Calculated properties

PBEsol gives P substituting for N (site 2 of 3) in Hf4Zr2CN5 [C2/m] (1 in 15) a density of states N(E) averaged over approximately E<sub>F</sub> ± 0.4 eV of 0.294 states/eV per atom.